Computed values

| compound | symmetry | case | method | remark | result |
|---|---|---|---|---|---|
| CaF2-type cobalt disilicide | - | vacancy-assisted diffusion of substitutional Pt on Co sites, path: the lowest for long-range travel | r²SCAN | a rival form or path lies close; not checked against measurements | migration volume (positive if pressure raises the barrier) 6.6 Å3; rate of change of the diffusion barrier with equibiaxial tensile strain in the (001) plane, lowest value over orientations -95 meV/%; highest slope of migration energy vs. tensile biaxial strain in the (001) plane among hop orientations -7 meV/%; minimum strain derivative of the migration barrier over orientations, uniaxial stress along [100] (tensile strain positive) -56 meV/%; (∂E_m/∂ε)_max over orientations, uniaxial stress along [100], tension positive -2 meV/% |
| wurtzite zinc monoxide | P6₃mc, #186 | Mg hopping between interstitial positions, path: the lowest for long-range travel within one plane, charge +2 | GGA-PBEsol | a rival form or path lies close; not checked against measurements | migration volume (positive if pressure raises the barrier) 1.9 Å3; dE_m/dε for in-plane biaxial strain, (001) plane (ε > 0 in tension) -5 meV/%; minimum strain derivative of the migration barrier over orientations, uniaxial stress along [100] (tensile strain positive) -15 meV/%; (∂E_m/∂ε)_max over orientations, uniaxial stress along [100], tension positive 16 meV/% |
| monoclinic hafnium(IV) oxide | - | vanadium hopping between interstitial positions, path: the lowest for long-range travel along one line, charge +2 | r²SCAN | a rival form or path lies close; not checked against measurements | migration volume (positive if pressure raises the barrier) 10.1 Å3 |
| alpha-Al2O3 | R-3c | Cl migration by the interstitial mechanism, path: the lowest for long-range travel, charge +1 | r²SCAN | a rival form or path lies close; not checked against measurements | migration volume (positive if pressure raises the barrier) -1.1 Å3; dE_m/dε for in-plane biaxial strain, (001) plane (ε > 0 in tension) 185 meV/%; minimum strain derivative of the migration barrier over orientations, uniaxial stress along [100] (tensile strain positive) -19 meV/%; (∂E_m/∂ε)_max over orientations, uniaxial stress along [100], tension positive 182 meV/% |
| fcc aluminium | - | vacancy-assisted diffusion of substitutional Mn on Al sites, path: the lowest for long-range travel | RPBE | a rival form or path lies close; the same calculation in PBEsol missed its lab check | migration volume (positive if pressure raises the barrier) 7.4 Å3; rate of change of the diffusion barrier with equibiaxial tensile strain in the (111) plane, lowest value over orientations -57 meV/%; highest slope of migration energy vs. tensile biaxial strain in the (111) plane among hop orientations -18 meV/%; minimum strain derivative of the migration barrier over orientations, uniaxial stress along [100] (tensile strain positive) -58 meV/%; (∂E_m/∂ε)_max over orientations, uniaxial stress along [100], tension positive 14 meV/% |
| Cu | Fm-3m | Mo migration by the vacancy mechanism, path: the lowest for long-range travel, on Cu's site, paired with a vacancy of Cu | GGA-PBEsol | a rival form or path lies close; this method missed its lab check | migration volume (positive if pressure raises the barrier) -0.8 Å3; rate of change of the diffusion barrier with equibiaxial tensile strain in the (111) plane, lowest value over orientations -25 meV/%; highest slope of migration energy vs. tensile biaxial strain in the (111) plane among hop orientations 47 meV/%; minimum strain derivative of the migration barrier over orientations, uniaxial stress along [100] (tensile strain positive) -76 meV/%; (∂E_m/∂ε)_max over orientations, uniaxial stress along [100], tension positive 40 meV/% |
| zinc-blende gallium monoarsenide | F4̄3m, #216 | vacancy-assisted diffusion of substitutional Si on Ga sites, path: the lowest for long-range travel, charge -2 | GGA-PBEsol | the same calculation in r2SCAN missed its lab check | migration volume (positive if pressure raises the barrier) -1.0 Å3; rate of change of the diffusion barrier with equibiaxial tensile strain in the (001) plane, lowest value over orientations -41 meV/%; highest slope of migration energy vs. tensile biaxial strain in the (001) plane among hop orientations 96 meV/%; minimum strain derivative of the migration barrier over orientations, uniaxial stress along [110] (tensile strain positive) -23 meV/%; (∂E_m/∂ε)_max over orientations, uniaxial stress along [110], tension positive 57 meV/% |
| tetragonal germanium(IV) oxide | - | F hopping between interstitial positions, path: the lowest for long-range travel along one line, charge -1 | HSE06 | a rival form or path lies close; not checked against measurements | migration volume (positive if pressure raises the barrier) 1.7 Å3; dE_m/dε for in-plane biaxial strain, (001) plane (ε > 0 in tension) -37 meV/%; minimum strain derivative of the migration barrier over orientations, uniaxial stress along [100] (tensile strain positive) -76 meV/%; (∂E_m/∂ε)_max over orientations, uniaxial stress along [100], tension positive 55 meV/% |
| A-type lanthanum sesquioxide | - | Ga hopping between interstitial positions, path: the lowest for long-range travel within one plane, charge +1 | DD-r2SCAN | a rival form or path lies close; not checked against measurements | migration volume (positive if pressure raises the barrier) 15.2 Å3; dE_m/dε for in-plane biaxial strain, (001) plane (ε > 0 in tension) -106 meV/%; minimum strain derivative of the migration barrier over orientations, uniaxial stress along [100] (tensile strain positive) -58 meV/%; (∂E_m/∂ε)_max over orientations, uniaxial stress along [100], tension positive 56 meV/% |
| MnP-type nickel monosilicide | - | vacancy-assisted diffusion of substitutional Nb on Ni sites, path: the lowest for long-range travel along one line | GGA-PBEsol | a rival form or path lies close; not checked against measurements | migration volume (positive if pressure raises the barrier) 4.4 Å3; dE_m/dε for in-plane biaxial strain, (001) plane (ε > 0 in tension) -142 meV/%; slope of the hopping barrier versus tensile strain for uniaxial loading along [100] -163 meV/% |
| wurtzite beryllium monoxide | - | Cl hopping between interstitial positions, path: the lowest for long-range travel, charge -1 | HSE06 | a rival form or path lies close; not checked against measurements | migration volume (positive if pressure raises the barrier) 1.0 Å3; dE_m/dε for in-plane biaxial strain, (001) plane (ε > 0 in tension) -125 meV/%; minimum strain derivative of the migration barrier over orientations, uniaxial stress along [100] (tensile strain positive) -136 meV/%; (∂E_m/∂ε)_max over orientations, uniaxial stress along [100], tension positive 58 meV/% |
| c-boron nitride | - | W hopping between interstitial positions, path: the lowest for long-range travel, charge +2 | HSE06 | a rival form or path lies close; not checked against measurements | migration volume (positive if pressure raises the barrier) -2.1 Å3; rate of change of the diffusion barrier with equibiaxial tensile strain in the (001) plane, lowest value over orientations 50 meV/%; highest slope of migration energy vs. tensile biaxial strain in the (001) plane among hop orientations 96 meV/%; minimum strain derivative of the migration barrier over orientations, uniaxial stress along [110] (tensile strain positive) -10 meV/%; (∂E_m/∂ε)_max over orientations, uniaxial stress along [110], tension positive 94 meV/% |
| diamond cubic elemental silicon | Fd3̄m, #227 | Ti hopping between interstitial positions, path: the lowest for long-range travel, charge 0 | GGA-PBEsol | an unconfirmed saddle; the same calculation in r2SCAN missed its lab check | migration volume (positive if pressure raises the barrier) 10.2 Å3; rate of change of the diffusion barrier with equibiaxial tensile strain in the (001) plane, lowest value over orientations -89 meV/%; highest slope of migration energy vs. tensile biaxial strain in the (001) plane among hop orientations -37 meV/%; minimum strain derivative of the migration barrier over orientations, uniaxial stress along [110] (tensile strain positive) -93 meV/%; (∂E_m/∂ε)_max over orientations, uniaxial stress along [110], tension positive 10 meV/% |
| W | Im-3m | Zn migration by the vacancy mechanism, path: the lowest for long-range travel, on W's site, paired with a vacancy of W | r²SCAN | the same calculation in PBEsol missed its lab check | migration volume (positive if pressure raises the barrier) 1.1 Å3; rate of change of the diffusion barrier with equibiaxial tensile strain in the (110) plane, lowest value over orientations -82 meV/%; highest slope of migration energy vs. tensile biaxial strain in the (110) plane among hop orientations 35 meV/%; minimum strain derivative of the migration barrier over orientations, uniaxial stress along [100] (tensile strain positive) -12 meV/%; (∂E_m/∂ε)_max over orientations, uniaxial stress along [100], tension positive -7 meV/% |
| face-centered cubic gold | - | vacancy-assisted diffusion of substitutional Co on Au sites, path: the lowest for long-range travel | r²SCAN | a rival form or path lies close; the same calculation in PBEsol missed its lab check | migration volume (positive if pressure raises the barrier) 3.1 Å3; rate of change of the diffusion barrier with equibiaxial tensile strain in the (111) plane, lowest value over orientations -22 meV/%; highest slope of migration energy vs. tensile biaxial strain in the (111) plane among hop orientations -11 meV/%; minimum strain derivative of the migration barrier over orientations, uniaxial stress along [100] (tensile strain positive) -41 meV/%; (∂E_m/∂ε)_max over orientations, uniaxial stress along [100], tension positive 17 meV/% |
| wurtzite GaN | P63mc | Ag migration by the interstitial mechanism, path: the lowest for long-range travel within one plane, charge +1 | HSE06 | a rival form or path lies close; not checked against measurements | migration volume (positive if pressure raises the barrier) 0.1 Å3; dE_m/dε for in-plane biaxial strain, (001) plane (ε > 0 in tension) -58 meV/%; minimum strain derivative of the migration barrier over orientations, uniaxial stress along [100] (tensile strain positive) -25 meV/%; (∂E_m/∂ε)_max over orientations, uniaxial stress along [100], tension positive -9 meV/% |
| HfZrO4 | Pc | Ag migration by the interstitial mechanism, an ordered alloy, path: the lowest for long-range travel along one line, charge +1 | GGA-PBEsol | a rival form or path lies close; not checked against measurements | migration volume (positive if pressure raises the barrier) 2.7 Å3; dE_m/dε for in-plane biaxial strain, (001) plane (ε > 0 in tension) -126 meV/%; slope of the hopping barrier versus tensile strain for uniaxial loading along [100] -85 meV/% |
| face-centered cubic iridium | - | vacancy-assisted diffusion of substitutional Ti on Ir sites, path: the lowest for long-range travel | r²SCAN | a rival form or path lies close; the same calculation in PBEsol missed its lab check | migration volume (positive if pressure raises the barrier) 3.5 Å3; rate of change of the diffusion barrier with equibiaxial tensile strain in the (111) plane, lowest value over orientations -162 meV/%; highest slope of migration energy vs. tensile biaxial strain in the (111) plane among hop orientations -85 meV/%; minimum strain derivative of the migration barrier over orientations, uniaxial stress along [100] (tensile strain positive) -188 meV/%; (∂E_m/∂ε)_max over orientations, uniaxial stress along [100], tension positive 59 meV/% |
| bixbyite diindium trioxide | - | vacancy-assisted diffusion of substitutional Zr on In sites, path: the lowest for long-range travel, charge -2 | r²SCAN | a rival form or path lies close; not checked against measurements | migration volume (positive if pressure raises the barrier) -3.7 Å3; rate of change of the diffusion barrier with equibiaxial tensile strain in the (001) plane, lowest value over orientations -107 meV/%; highest slope of migration energy vs. tensile biaxial strain in the (001) plane among hop orientations 156 meV/%; minimum strain derivative of the migration barrier over orientations, uniaxial stress along [110] (tensile strain positive) -71 meV/%; (∂E_m/∂ε)_max over orientations, uniaxial stress along [110], tension positive 119 meV/% |
| diamond (carbon) | - | As hopping between interstitial positions, path: the lowest for long-range travel, charge +1 | HSE06 | a change of spin could lower the barrier; the same calculation in r2SCAN missed its lab check | migration volume (positive if pressure raises the barrier) 0.6 Å3; rate of change of the diffusion barrier with equibiaxial tensile strain in the (001) plane, lowest value over orientations -285 meV/%; highest slope of migration energy vs. tensile biaxial strain in the (001) plane among hop orientations 217 meV/%; minimum strain derivative of the migration barrier over orientations, uniaxial stress along [110] (tensile strain positive) -144 meV/%; (∂E_m/∂ε)_max over orientations, uniaxial stress along [110], tension positive 124 meV/% |
| diamond-cubic germanium | - | W hopping between interstitial positions, path: the lowest for long-range travel, charge 0 | GGA-PBEsol | a change of spin could lower the barrier; a rival form or path lies close; the same calculation in r2SCAN missed its lab check | migration volume (positive if pressure raises the barrier) 18.7 Å3; rate of change of the diffusion barrier with equibiaxial tensile strain in the (001) plane, lowest value over orientations -93 meV/%; highest slope of migration energy vs. tensile biaxial strain in the (001) plane among hop orientations -92 meV/%; minimum strain derivative of the migration barrier over orientations, uniaxial stress along [110] (tensile strain positive) -79 meV/%; (∂E_m/∂ε)_max over orientations, uniaxial stress along [110], tension positive -10 meV/% |
| face-centered cubic elemental rhodium | - | vacancy-assisted diffusion of substitutional Ni on Rh sites, path: the lowest for long-range travel | GGA-PBEsol | this method missed its lab check | migration volume (positive if pressure raises the barrier) 2.1 Å3; rate of change of the diffusion barrier with equibiaxial tensile strain in the (111) plane, lowest value over orientations -69 meV/%; highest slope of migration energy vs. tensile biaxial strain in the (111) plane among hop orientations -52 meV/%; minimum strain derivative of the migration barrier over orientations, uniaxial stress along [100] (tensile strain positive) -111 meV/%; (∂E_m/∂ε)_max over orientations, uniaxial stress along [100], tension positive 33 meV/% |
| 4H-SiC | P63mc | P migration by the vacancy mechanism, path: the lowest for long-range travel within one plane, on Si's site, paired with a vacancy of Si, charge -2 | GGA-PBEsol | a rival form or path lies close; not checked against measurements | migration volume (positive if pressure raises the barrier) -1.4 Å3 |
| CuAu-I ordered In₀.₅Ga₀.₅As | - | H hopping between interstitial positions, an ordered alloy, path: the lowest for long-range travel along one line, charge +1 | HSE06 | a rival form or path lies close; not checked against measurements | migration volume (positive if pressure raises the barrier) -9.0 Å3; dE_m/dε for in-plane biaxial strain, (001) plane (ε > 0 in tension) 88 meV/%; lower limit over orientations of the change in hopping barrier per unit tensile strain, uniaxially stressed along [100] of the tetragonal cell 8 meV/%; (∂E_m/∂ε)_max over orientations, uniaxial stress along [100] in the tetragonal setting, tension positive 78 meV/% |
| zircon-type hafnium(IV) silicate | - | Sn hopping between interstitial positions, path: the lowest for long-range travel along one line, charge +4 | HSE06 | a rival form or path lies close; not checked against measurements | migration volume (positive if pressure raises the barrier) 1.2 Å3; dE_m/dε for in-plane biaxial strain, (001) plane (ε > 0 in tension) -187 meV/%; minimum strain derivative of the migration barrier over orientations, uniaxial stress along [100] (tensile strain positive) -157 meV/%; (∂E_m/∂ε)_max over orientations, uniaxial stress along [100], tension positive -21 meV/% |
| wurtzite AlN | P63mc | Si migration by the interstitial mechanism, path: the lowest for long-range travel within one plane, charge +4 | GGA-PBEsol | depends on the cell's size; a rival form or path lies close; not checked against measurements | migration volume (positive if pressure raises the barrier) 7.9 Å3; dE_m/dε for in-plane biaxial strain, (001) plane (ε > 0 in tension) -55 meV/%; minimum strain derivative of the migration barrier over orientations, uniaxial stress along [100] (tensile strain positive) -21 meV/%; (∂E_m/∂ε)_max over orientations, uniaxial stress along [100], tension positive -16 meV/% |
| InGaZnO4 | P2/m | Ge migration by the interstitial mechanism, with its cations ordered, path: the lowest for long-range travel along one line, charge +2 | GGA-PBEsol | a rival form or path lies close; not checked against measurements | migration volume (positive if pressure raises the barrier) 1.2 Å3; dE_m/dε for in-plane biaxial strain, (001) plane (ε > 0 in tension) -63 meV/%; slope of the hopping barrier versus tensile strain for uniaxial loading along [100] -29 meV/% |
| hcp elemental ruthenium | - | vacancy-assisted diffusion of substitutional In on Ru sites, path: the lowest for long-range travel | RPBE | a rival form or path lies close; the same calculation in PBEsol missed its lab check | migration volume (positive if pressure raises the barrier) 2.9 Å3; dE_m/dε for in-plane biaxial strain, (001) plane (ε > 0 in tension) -88 meV/%; minimum strain derivative of the migration barrier over orientations, uniaxial stress along [100] (tensile strain positive) -66 meV/%; (∂E_m/∂ε)_max over orientations, uniaxial stress along [100], tension positive 15 meV/% |
| MgO (magnesium monoxide) | Fm3̄m, #225 | N hopping between interstitial positions, path: the lowest for long-range travel, charge -1 | HSE06 | a rival form or path lies close; not checked against measurements | migration volume (positive if pressure raises the barrier) 1.4 Å3; rate of change of the diffusion barrier with equibiaxial tensile strain in the (001) plane, lowest value over orientations -161 meV/%; highest slope of migration energy vs. tensile biaxial strain in the (001) plane among hop orientations 51 meV/%; minimum strain derivative of the migration barrier over orientations, uniaxial stress along [110] (tensile strain positive) -125 meV/%; (∂E_m/∂ε)_max over orientations, uniaxial stress along [110], tension positive 24 meV/% |
| zinc-blende indium monophosphide | F4̄3m, #216 | vacancy-assisted diffusion of substitutional Sn on In sites, path: the lowest for long-range travel, charge -2 | GGA-PBEsol | the same calculation in r2SCAN missed its lab check | migration volume (positive if pressure raises the barrier) 4.1 Å3; rate of change of the diffusion barrier with equibiaxial tensile strain in the (001) plane, lowest value over orientations -55 meV/%; highest slope of migration energy vs. tensile biaxial strain in the (001) plane among hop orientations 65 meV/%; minimum strain derivative of the migration barrier over orientations, uniaxial stress along [110] (tensile strain positive) -33 meV/%; (∂E_m/∂ε)_max over orientations, uniaxial stress along [110], tension positive 43 meV/% |
| cassiterite (tin(IV) oxide) | - | C hopping between interstitial positions, path: the lowest for long-range travel along one line, charge +4 | GGA-PBEsol | a rival form or path lies close; not checked against measurements | migration volume (positive if pressure raises the barrier) -2.4 Å3; dE_m/dε for in-plane biaxial strain, (001) plane (ε > 0 in tension) 173 meV/%; minimum strain derivative of the migration barrier over orientations, uniaxial stress along [100] (tensile strain positive) 25 meV/%; (∂E_m/∂ε)_max over orientations, uniaxial stress along [100], tension positive 43 meV/% |
| bcc columbium | - | vacancy-assisted diffusion of substitutional Mn on Nb sites, path: the lowest for long-range travel | r²SCAN | an unconfirmed saddle; the same calculation in PBEsol missed its lab check | migration volume (positive if pressure raises the barrier) 3.0 Å3; rate of change of the diffusion barrier with equibiaxial tensile strain in the (110) plane, lowest value over orientations -97 meV/%; highest slope of migration energy vs. tensile biaxial strain in the (110) plane among hop orientations 67 meV/%; slope of the hopping barrier versus tensile strain for uniaxial loading along [100] -10 meV/% |